Calculated properties

r²SCAN gives SnSi$_2$ (tin silicide) (No. 74) (at 1 GPa) a mean atomic volume of 24.0 Å^3/atom.